When Ag4Cu3 (100) (space group I4mm) (7.1 Å film) is calculated with r2SCAN, the average nearest-neighbor distance is 2.577 Å, the slab thickness between the outermost nuclei is 7.365 Å and the closest atom–atom distance is 2.381 Å.
When AuIn4IrSr2 (010) (space group Amm2) (4.5 Å film) is calculated with r2SCAN (remark: doubtful), the D(E) averaged from about 0.2 eV below to about 0.2 eV above EF is 0.533 states/eV per atom.
We ran r²SCAN+rVV10 on a sodium dopant on a germanium site (NaGe) (6-fold site) in gamma-Ge3N4 (space group Fd-3m) (1 in 12) (remark: doubtful: it includes the strain energy of another functional's geometry) and found that its ΔE_sub is 5.40 eV.
When a 2D sheet of HfSeTe (space group Cm) (2 layers) is calculated with HISS, the theoretical bandgap energy is 0.56 eV.
We ran rVV10 on a neutral tin-on-sulfur antisite defect (SnS) (site 7 of 8) in HfPtS8Sn2 (space group P3m1) (36-atom cell, from the pure elements) and found that its formation energy is 1.27 eV.
We ran r²SCAN+D3(BJ) on GeSc2Se4 (space group R3m) and found that its a is 3.803 Å and its unit cell dimension c is 40.68 Å.
We ran MS0 on an yttrium dopant on a lanthanum site (YLa) in FeLa2LiO6 (space group R-3) (1 in 8) (remark: not the ground state) and found that its theoretical width of the largest electronic gap close to EF is 1.119 eV and its theoretical energy of the lowest unoccupied state relative to the highest occupied state is 1.119 eV.
We ran r²SCAN+rVV10+SOC on AuLa8Pb2Pt5 (space group Fmm2) and found that its D(E) averaged from about 0.4 eV below to about 0.4 eV above EF is 0.667 states/eV per atom.
We ran HSE06 on a silicon dopant on a titanium site (SiTi) (8-fold site) in Sn3Ti5 (space group P6_3/mcm) (1 in 20) and found that its D(E) averaged from about 0.4 eV below to about 0.4 eV above EF is 0.513 states/eV per atom.
We ran MACE-MPA-0 (machine-learned potential) on MgGe2O5 (space group C2/c) and found that its E_f is -2.07 eV/atom.
When a film, in (100) orientation, of B2Ta2W (about 12 Å thick (on the ordered crystal's own axes), with Mo for the outermost Ta) is calculated with TM, the work function is 4.61 eV.
When Mg3ZnW4O16 (space group C2) is calculated with HSE06, the average distance d_avg from Zn to the 6 nearest atoms is 2.119 Å and the average distance d_avg from Mg to the 6 nearest atoms is 2.101 Å.